DFT results

r²SCAN run on Ti6C4As (space group No. 194) finished: average volume per atom = 12.1 Å^3/atom
r²SCAN run on Ba3V2O7 (space group No. 139) finished: average volume per atom = 13.8 Å^3/atom
r²SCAN run on Ba3Au8 (space group C2/m) finished: average volume per atom = 26.7 Å^3/atom
r²SCAN run on Cd2ZnTe2Se (space group No. 8) finished: average volume per atom = 30.7 Å^3/atom